First-principles data

Crystal, Symmetry, System, Functional, Remark, Net moment [μB per atom]
Fe3Ni2Pt, #65, -, GGA-PBEsol, -, 1.60
barium iron tantalate, #123, -, LDA, not the ground state, 0.39
Ca2MnO3, Immm, +3.6% uniaxial strain along [010], HSE06, -, 0.00
SnVMoS6, P3m1, -, r²SCAN+SOC, -, 0.12